Calculated properties

Ga2Al2AsSb3 (space group No. 156), neutral Ga-on-Al antisite defect (site 2 of 2), 32-atom supercell by r2SCAN -> average DOS within approximately ±0.4 eV of the Fermi level 0.037 states/eV per atom
Ga2TeS (space group P2/m) by LDA -> mean atomic volume 24.8 Å³ per atom
BaTb2PdO5 (101) (space group No. 127), slab thickness = 4.3 Å by PBEsol -> ⟨d_NN⟩ 2.153 Å, slab thickness between the outermost nuclei 3.108 Å, smallest interatomic separation 2.000 Å
Tl2HfCl4IBr (space group No. 8) by PBEsol -> CBM effective mass 1.44 mₑ
LaIrZn (11-20) (space group No. 187), slab thickness = 6.5 Å by HSEsol -> computed energy band gap 0.00 eV
AuSnAs (11-20) (space group No. 156), slab thickness = 3.9 Å by HSE06 -> computed energy band gap 0.00 eV
YAuIn (10-10) (space group No. 189), slab thickness = 6.6 Å by HSE06 (remark: doubtful: it includes the strain energy of another functional's geometry) -> surface energy σ 1.39 J/m2
CrRu2 (space group No. 194) by r2SCAN -> average DOS within approximately ±0.2 eV of the Fermi level 0.741 states/eV per atom
Cs2PdI2Br4 (space group No. 139), S dopant on a Br site, 1 in every 16 substituted by B3LYP -> computed largest E_g near the Fermi energy 1.501 eV, computed gap between the highest occupied and lowest unoccupied levels 1.501 eV, total magnetic moment per cell 1 μB, maximum site-projected spin moment 0.460 μB
Li3Hg2In3Se6S2 (space group No. 1) by HLE16 -> orientationally averaged effective hole mass (harmonic average) 0.741 mₑ
Fe6CoPt2Ni (space group P4mm), Cu substituting for Fe (next to 4 Fe and 8 Pt), 16.7% Cu by PBEsol+DMFT -> largest screened d-shell local moment in the paramagnetic phase 2.600 μB, instantaneous d-shell moment (maximum over sites) 2.814 μB
Ba2SeH2 (10-11) (space group No. 164), slab thickness = 10.4 Å by PET-OMat-S (machine-learned potential) -> surface energy σ 0.57 J/m2
MgRh4ZnGa2 (space group No. 123), neutral Ga vacancy (site 2 of 2), relative to the pure elements, supercell of 32 atoms by PET-MAD-S 1.6 (machine-learned potential) -> E_form 3.98 eV
Li2VF6 (space group No. 136), neutral Li interstitial, 36-atom supercell by r²SCAN+rVV10 -> total magnetic moment per cell 5 μB, maximum site-projected spin moment 1.043 μB
Fe5Sn (space group P-3m1), neutral Sn-on-Fe antisite (next to 8 Fe and 3 Sn), 36-atom cell, Sn-rich by r2SCAN (remark: doubtful: it includes the strain energy of another functional's geometry) -> E_form 2.61 eV
MgY2GeO6 (11-20) (space group No. 148), slab thickness = 5.4 Å by HISS -> ionisation energy 7.83 eV